Calculated properties

| crystal | symmetry | functional | theoretical band gap [eV] | expt. |
|---|---|---|---|---|
| tetragonal Cu2LaO2Se2Y | P4mm, tetragonal | HSE06 | 2.36 | - |
| monoclinic MgO6Sr2W | C2/m, monoclinic | HSE06 | 4.48 | MgO6Sr2W (I4/m): optical gap 3.6 eV (onset of absorption, approximate) |
| trigonal INaO6Pd | P312, trigonal | HSE06 | 3.34 | - |
| trigonal CeCsF6Rb | P-31c, trigonal | r2SCAN | 3.54 | - |
| Ca2Pd4Ga3Al | P-4m2 | r2SCAN | 0.00 | - |
| KAtBr4 | I4/mcm | HSE06 | 2.77 | - |
| rhombohedral In3Na3O8Sn | R-3m, rhombohedral | HSE06 | 3.80 | - |
| monoclinic AsCoLiO4 | P21/m, monoclinic | HSE06 | 3.99 | - |
| Pd5SnGe | P4/mmm | HSE06 | 0.00 | - |
| M-FOSb | - | HSE06 | 4.37 | - |
| PuPoO4 | I41/amd | r²SCAN+U | 1.46 | - |
| rhombohedral I8Li2Mn3 | R-3m, rhombohedral | HSE06 | 3.49 | - |
| α-O3TeTl2 | - | r²SCAN+rVV10 | 1.94 | - |
| AgCrF6 | P-1 | HSE06 | 2.44 | - |
| Ba2CmSbO6 | R-3 | HSE06 | 4.39 | - |
| triclinic Ag5In2Zn2 | P-1, triclinic | r2SCAN | 0.00 | - |
| triclinic C22H24N4NiO8 | P-1, triclinic | HSE06 | 4.11 | - |
| Pd2Sc2O7 | Fd-3m | HSE06 | 3.07 | - |
| Ac2SnCl2 | P-3m1 | r²SCAN+rVV10 | 0.72 | - |
| monoclinic Br2ClCs6F3 | C2/m, monoclinic | HSE06 | 5.74 | - |
| triclinic GeNi2O6Sc | P1, triclinic | HSE06 | 2.16 | - |
| HgZnSe2 | I-42d | HSE06 | 1.00 | - |
| triclinic Co3O8Sr2 | P-1, triclinic | HSE06 | 2.57 | - |
| trigonal H2O6P2Th | P-3m1, trigonal | HSE06 | 6.99 | - |